Computed values

Q: What does r2SCAN+SOC give for ordered In2Te0.25Se0.25S0.5 (space group Pmm2) (1 + 1 superlattice) (remark: doubtful)?
A: The electronic DOS in a window of about ±0.4 eV centered on the Fermi energy is 0.242 states/eV per atom.

Task: estimate the HSE06 result for Au1 Ca1 Zn1 (space group Pnma).
Answer: computed band-gap energy 0.00 eV

Task: estimate the PBEsol result for Ca1 Cd1 O2 (space group P4/mmm) (1 + 1 superlattice).
Answer: average volume per atom 13.2 Å³ per atom

Task: estimate the HSE06 result for GaVO4 (gallium vanadate) (space group I-4).
Answer: a 5.564 Å, lattice parameter c 8.058 Å, calculated density 2.458 g/cm^3, mean nearest-neighbour (NN) spacing 1.712 Å and average distance from V to its 4 nearest neighbors 1.691 Å

Q: What does r2SCAN give for a freestanding sheet of As1 Se3 Sn1 (remark: doubtful: it includes the strain energy of another functional's geometry)?
A: The enthalpy of formation is -0.20 eV atom⁻¹.

Q: What does PBEsol give for Ca2Pt2Al (space group Immm)?
A: The electronic DOS in a window of about ±0.4 eV centered on the Fermi energy is 0.431 states/eV per atom.

Q: What does r2SCAN give for Pd2Pb2SeS (space group P21) (4 + 4 superlattice)?
A: The calculated density is 9.449 g/cm^3, the mean nearest-neighbour (NN) spacing is 2.573 Å, the a is 6.269 Å, the lattice constant b is 6.448 Å, the lattice parameter c is 12.84 Å and the angle between the a and c axes of the conventional cell is 90.02 degrees.

Q: What does r2SCAN+rVV10 give for Cs3RbK2BiAs (space group P3m1) (1 + 1 superlattice)?
A: The computed band-gap energy is 0.23 eV.

Q: What does PBEsol+U give for CrMnO4 (space group Cmcm) (remark: not the ground state)?
A: The maximum local spin moment is 4.412 Bohr magnetons.

Task: estimate the MACE-MPA-0 (machine-learned potential) result for Co2 Mo1 Nb1 Ru2 (space group P-6m2) (1 + 1 superlattice).
Answer: G_Hill 113.7 GPa, aggregate Young's modulus Y (VRH) 299.0 GPa, highest zone-center phonon frequency of the computed cell 211.2 1/cm, polycrystalline Poisson's ratio ν (Hill average) 0.316, polycrystalline longitudinal elastic wave velocity vl 6.405 km/s and polycrystalline transverse sound velocity 3.324 km/s

Q: What does LAK give for V6MoFe (space group Pm-3) (remark: doubtful: it includes the strain energy of another functional's geometry)?
A: The enthalpy of formation is 0.14 eV atom⁻¹.

Q: What does PBEsol give for Au3 Mg2 Pd3 (space group P2_1/m) (2 + 2 superlattice)?
A: The enthalpy of formation is -0.46 eV atom⁻¹.